First-principles data

CHGNet 0.3.0 (machine-learned potential) run on O5RuW (Amm2) finished: modulus of rigidity (Hill average) = 50.02 GPa, VRH Young's modulus = 136.7 GPa, Poisson's ratio from the Hill-averaged bulk and shear moduli = 0.366, aggregate compressional wave velocity VP = 6.085 km/s, shear sound speed (polycrystalline) = 2.796 km/s, Debye temperature from elastic constants = 393.6 K